Computed values

Calculations on the (110) surface of L10 NiFe (P4/mmm) (8.7 Å film) with DFT-r2SCAN yield a calculated bandgap energy of 0.0 eV.
With PET-OMat-S+D3(BJ) (machine-learned potential), we obtain for an atomically thin sheet of ordered Mo0.5W0.5S2 (Cm) (thickness of 2 layers) a cleavage energy E_cl of 0.5 J/m^2.
Calculations on Hf2ZrTiO8 (P-4m2) with DFT (LDA) yield a cell parameter a of 3.909 Å and a c-axis lattice parameter of 10.24 Å.
Calculations on the (11-20) surface plane of Ga2SbBi (R3m) (t_film = 8.9 Å) with DFT-PBE yield a CBM depth below vacuum of 4.0 eV.
Calculations on ThCoSn (P-62m) with DFT-r2SCAN yield a cell parameter a of 7.335 Å, a c-axis lattice parameter of 4.055 Å, a mass density of 10.80 g/cc, a ⟨d_NN⟩ of 2.834 Å and a mean bond length at the Sn site for 12-fold coordination of 3.093 Å.
With WC, we obtain for the (11-20) surface plane of NbVN2 (P3m1) (t_film = 6.2 Å) (remark: doubtful: it includes the strain energy of another functional's geometry) a surface energy σ of 1.7 J/m^2.
Calculations on the (1 0 0) surface plane of NbW (Cmmm) (t_film = 8.0 Å) with PW91 yield a D(E) averaged from about 0.2 eV below to about 0.2 eV above E_F of 0.992 states/eV per atom.
Calculations on the (1 0 0) surface plane of PtCu2 (C2/m) (t_film = 4.0 Å) with MEAM (force field) yield a surface energy σ of 2.0 J/m^2.